DFT results

Task: estimate the GAM result for the (100) surface of TlCuBiCl6 in C2 (3.5 Å film).
Answer: largest on-site spin moment 0.440 μ_B

Task: estimate the mBEEF result for FeBa₂Ge₂O₇ in P4̄2₁m.
Answer: largest on-site spin moment 3.607 μ_B

Q: What does DFT-HSE06 give for MnLi₂TeO₆(100) in C2 (9.5 Å thick film)?
A: The largest on-site spin moment is 2.723 μ_B.

Q: What does r2SCAN+rVV10 give for CrMgRbBr₆(112̄0) in P312 (13.3 Å thick film)?
A: The largest on-site spin moment is 2.960 μ_B.